Simulation summary

BaBePH (P3m1); DFT-PBEsol; isotropic shear modulus μ (Hill approximation) 47.77 GPa; modulus of elasticity (Hill average) 114.6 GPa; C11 132.2 GPa; C12 26.10 GPa; C13 37.05 GPa; C33 108.8 GPa
iridium nickel tin germanide Ir<sub>7</sub>NiSnGe<sub>3</sub> (Cm); SevenNet-l3i5 (machine-learned potential); isotropic shear modulus μ (Hill approximation) 52.09 GPa; modulus of elasticity (Hill average) 145.1 GPa; max. Γ phonon freq. (computed cell) 245.0 cm-1; ΔH<sub>mix</sub> relative to Ir<sub>7</sub>NiGe<sub>4</sub> (C2/m) and Ir<sub>7</sub>NiSn<sub>4</sub> (C2/m) 6.607 meV per atom; Hill-averaged Poisson ratio 0.392; speed of sound (longitudinal, polycrystalline) 4.268 km s⁻¹
vanadium manganese cobalt silicide V<sub>2</sub>Mn<sub>3</sub>CoSi<sub>2</sub> (R3m); PET-OMat-S (machine-learned potential); isotropic shear modulus μ (Hill approximation) 131.7 GPa; modulus of elasticity (Hill average) 331.3 GPa; C11 406.9 GPa; C12 140.8 GPa; C13 137.0 GPa; C33 410.1 GPa
Ti8C2N (C2/m); MACE-MPA-0 (machine-learned potential); isotropic shear modulus μ (Hill approximation) 81.12 GPa; modulus of elasticity (Hill average) 207.5 GPa; Hill-averaged Poisson ratio 0.279; speed of sound (longitudinal, polycrystalline) 7.551 km s⁻¹; shear sound speed (polycrystalline) 4.181 km s⁻¹; Debye temperature from elastic constants 579.6 K
Au<sub>3</sub>Ag<sub>3</sub>Ga intermetallic (P6<sub>3</sub>/m); PET-OMat-S (machine-learned potential); isotropic shear modulus μ (Hill approximation) 16.40 GPa; modulus of elasticity (Hill average) 46.65 GPa; C11 126.3 GPa; C12 97.24 GPa; C13 81.78 GPa; C33 130.4 GPa
ordered Hg<sub>0.25</sub>Zn<sub>0.75</sub>Se (P3m1); DFT-PBEsol; isotropic shear modulus μ (Hill approximation) 23.01 GPa; modulus of elasticity (Hill average) 61.19 GPa; C11 89.00 GPa; C12 45.43 GPa; C13 38.92 GPa
Ta<sub>2</sub>NbW<sub>13</sub> intermetallic (Amm2); MACE-MPA-0 (machine-learned potential); isotropic shear modulus μ (Hill approximation) 136.3 GPa; modulus of elasticity (Hill average) 361.5 GPa; max. Γ phonon freq. (computed cell) 242.2 cm-1; ΔH<sub>mix</sub> relative to Ta<sub>3</sub>W<sub>13</sub> (Amm2) and Nb<sub>3</sub>W<sub>13</sub> (Amm2) -0.869 meV per atom; Hill-averaged Poisson ratio 0.326; speed of sound (longitudinal, polycrystalline) 5.420 km s⁻¹
zinc mercury sulfide Zn<sub>2</sub>HgS<sub>3</sub> (Cmc2<sub>1</sub>); DFT-HSE06; isotropic shear modulus μ (Hill approximation) 27.96 GPa; modulus of elasticity (Hill average) 73.91 GPa; Hill-averaged Poisson ratio 0.322; speed of sound (longitudinal, polycrystalline) 4.422 km s⁻¹; shear sound speed (polycrystalline) 2.267 km s⁻¹; Debye temperature from elastic constants 270.8 K